r²SCAN+rVV10 run on Si₀.₇₅Ge₀.₂₅(001) 2×1 surface with spectator H adatoms away from the reaction site, reaction Ge2H6(g) → GeH3* + GeH3* (dissociative adsorption) at the two atoms of one dimer (bare Si and bare Si), 2.41 nm² supercell (remark: a structure isn't fully relaxed; one random arrangement of the alloy) finished: zero-point correction to the activation barrier (from the adsorbed state) = -0.06 eV, zero-point correction to the transition-state energy (relative to the separated reactants) = -0.05 eV
DD-PBE0 on HSE06 geometries run on hexagonal La2O3 [P-3m1], F on O's site next to Ge on La's site, charge -1, spin 1/2, on the O site with 4 La at a mean 2.39 Å, about C1 symmetry (remark: this charge is never the stable one) finished: net spin on all the F atoms = 0.01 electrons, net spin on all the Ge atoms = 0.49 electrons, net spin on all the La atoms = 0.15 electrons, net spin on all the O atoms = 0.35 electrons